Computed values

Ga3AlN2As2 (space group Cmm2), +2% biaxial strain in the (001) plane
functional: DFT (PBEsol)
volume per atom: 16.5 Å3/atom

BaCuO₂ (space group Cmcm)
functional: DFT (PBEsol)
electronic density of states near the Fermi level (within about 0.2 eV): 0.170 states/eV per atom

PtNi₃Si₄ (space group Pmc2₁), (001) in-plane biaxial strain of +3%
functional: PET-MAD-S 1.6 (machine-learned potential)
volume per atom: 13.1 Å3/atom

ZrSnTe (space group P4/nmm), fixed ZrGeTe cell
functional: DFT-LDA
c33: 253.6 GPa
c44: 91.40 GPa
Poisson's ratio ν_H in the Hill approximation: 0.261
polycrystalline longitudinal sound velocity: 5.503 km s⁻¹
S-wave velocity of the polycrystalline material: 3.131 km s⁻¹
elastic Debye temperature θ_D: 376.9 K